We ran PBE0-1/3 on HgZn7S6Se2 in P3m1, #156 and found that its computed largest gap near EF is 3.361 eV and its computed occupied-unoccupied gap is 3.361 eV.
We ran LDA (VWN) on Mg substituting for Ti (site 1 of 2) in TiAl3 in I4/mmm, #139 (25% Mg doping) and found that its electronic density of states near the Fermi level (within about 0.4 eV) is 0.448 states/eV per atom.
We ran optB88-vdW on Sb substituting for O in AgNCO in P2_1/m, #11 (1/8 substitution) and found that its computed largest gap near EF is 1.351 eV and its computed occupied-unoccupied gap is 0.226 eV.
We ran r2SCAN+SOC on Sn substituting for Si (site 3 of 3) in Ge3Si3C4 in C2, #5 (1/15 substitution) and found that its electronic density of states near the Fermi level (within about 0.4 eV) is 0.120 states/eV per atom.
When a neutral Pt vacancy (site 3 of 3) in Sc2Pt8As in P4/mmm, #123 (supercell size: 33 atoms) is calculated with r2SCAN meta-GGA, the electronic density of states near the Fermi level (within about 0.4 eV) is 0.401 states/eV per atom.
When Mg2BeCd3Te6 in P3m1, #156 is calculated with GGA-PBEsol, the bulk elastic modulus is 41 GPa.
When Sr2PbO4-type Cd2SnO4 is calculated with DD-r2SCANH, the computed largest gap near EF is 2.805 eV and the computed occupied-unoccupied gap is 2.805 eV.
We ran WC on the (0001) surface of Ba2Sr7 in P-3m1 (12.3 Å film) (remark: doubtful) and found that its electronic density of states near the Fermi level (within about 0.2 eV) is 0.771 states/eV per atom.
When neutral Mo on the Rh site (next to 4 Mo and 8 Rh) in MoRh2 in Cmcm, #63 (36-atom simulation cell, Rh-rich chemical potentials) is calculated with r2SCAN meta-GGA, the defect formation energy is 1.25 eV.
When a neutral S vacancy (site 2 of 2) in Ga8TeSe5S2 in P3m1, #156 (supercell size: 48 atoms) is calculated with HSE03, the computed largest gap near EF is 0.470 eV and the computed occupied-unoccupied gap is 0.470 eV.
When Br substituting for Se (site 2 of 4) in Cd3Zn5Se4Te4 in R3m, #160 (25% Br doping) is calculated with r2SCAN meta-GGA, the lattice parameter a is 4.359 Å, the unit cell dimension c is 84.52 Å, the average distance from the impurity site to the 4 nearest atoms is 2.704 Å and the ΔV/V (per-atom volumes) is 3.770 %.
We ran HSE06 hybrid DFT on CrFe4Rh in F-43m and found that its electronic density of states near the Fermi level (within about 0.4 eV) is 0.527 states/eV per atom, its spin polarization near the Fermi level is -27.91 % and its largest local magnetic moment (spin contribution) is 3.600 μB.
We ran optB88-vdW on Zr2TaMoC4 in R3m (remark: doubtful: it includes the strain energy of another functional's geometry) and found that its E_f is -0.70 eV per atom.
When a neutral Sb vacancy in Ti4N2PSb in P-6m2, #187 (supercell size: 32 atoms) is calculated with r2SCAN meta-GGA, the electronic density of states near the Fermi level (within about 0.4 eV) is 0.532 states/eV per atom.
We ran optB88-vdW on Pt substituting for Ir in Cs3IrO4 in I4/mmm, #139 (1/4 substitution) (remark: doubtful: it includes the strain energy of another functional's geometry) and found that its ΔE_sub is 1.29 eV.
We ran rev-vdW-DF2 on Ta substituting for Ti in HfTiGe4 in C2/m, #12 (1/6 substitution) (remark: doubtful: it includes the strain energy of another functional's geometry) and found that its ΔE_sub is 0.41 eV.